Computed values

| Crystal | Space group | Method | Remark | Result |
|---|---|---|---|---|
| MoSnTe4 | P3m1, trigonal | DFT-LDA | - | DOS within ~0.2 eV of EF 0.770 states/eV per atom |
| CaGeSn2O6 | P4/mmm, tetragonal | MS2 | doubtful | orientationally averaged effective hole mass (harmonic average) 1.159 m0 |